First-principles data

compound  system  theory  remark  infrared intensity (per cell, summed over both in-plane directions) [km/mol]
OH-terminated α-cristobalite SiO2(101) with 4.9 single Si-OH groups per nm²  band of the Si-O stretch of OH bonded to Si (mixed with the bend of OH bonded to Si; motion of the slab's own bonds; the higher in wavenumber of 2 such; one mode per cell) at the reacting site before the step O-SiMe3* + ZrCp(NMe2)3 → O-Zr(C5H5)(NMe2)2* + SiMe3(NMe2) (earlier: SiMe3(NMe2) binds at O-H and loses NMe2 as HNMe2), 1.6 nm² cell  DFT (PBEsol)  not checked against measurements; rough, from few k-points  39